{"formula": "dehydrated a-SiO₂ surface carrying free OH groups (1.4 per nm²) alongside strained, exposed Si atoms", "case": "C atom (in C9H17N2Zr; bonded to 3 H and N; one of 4 alike) of reacted ZrCp(NMe2)3 (split into C9H17N2Zr (on O) and C2H6N (on Si)), coverage 0.69 per nm²", "xc": "PBEsol ΔSCF on r²SCAN+rVV10 geometries", "remark": "not checked against measurements; one small patch, and a learned potential made the glass; the surface is metastable, as it has a lower form; other products may be lower", "core-level C 1s binding-energy shift (relative to C bonded to 3 H and N in gaseous ZrCp(NMe2)3) [eV]": -0.04}
{"formula": "nitrided 4H-SiC/SiO₂ stack with (0001) and (000-1) interfaces", "case": "O atom (bonded to 3 Si at 1.75 to 1.76 Å; 4.2 Å from the defect's centre; 3.1 Å into the amorphous SiO2 from the interface at the Si face (0001) of 4H-SiC) at an O vacancy (charge +2; 5.4 Å into the amorphous SiO2 from the interface at the C face (000-1) of 4H-SiC) in a stack", "xc": "PBEsol ΔSCF on HSE06 geometries", "remark": "atoms' shifts narrowly missed their lab check; one small model of the interface; not converged with the cell's size", "core-level O 1s binding-energy shift (relative to the mean line inside the amorphous SiO2 without the defect) [eV]": 1.77, "initial-state part of the O 1s shift (relative to the mean line inside the amorphous SiO2 without the defect) [eV]": 2.34, "final-state (screening) part of the O 1s shift (relative to the mean line inside the amorphous SiO2 without the defect) [eV]": -0.57}